With r2SCAN+rVV10, we obtain for tetragonal YPO4 (110) on a tetragonal SnO2 (101) substrate a W_sep of 0.989 J/m2, a minimum interfacial distance of 2.15 Å and a dipole potential step across the interface of -0.380 eV.

With r2SCAN+rVV10, we obtain for F-43m ScPtSb(110) on I-42d ZnSnSb2(101), fit 3 a W_sep of 1.31 J/m2, a minimum interfacial distance of 2.62 Å and a dipole potential step across the interface of -0.405 eV.

With r2SCAN+rVV10, we obtain for monoclinic MoO2 (100) on an orthorhombic ScAlN2 (100) [wurtzite (11-20)] substrate (remark: this method failed a lab check: work of separation) a W_sep of 2.96 J/m2.

Calculations on F-43m BeTe(110) on I41/a SrZnF4(001), fit 2 with r2SCAN+rVV10 yield a W_sep of 0.949 J/m2, a minimum interfacial distance of 1.54 Å and a dipole potential step across the interface of 0.613 eV.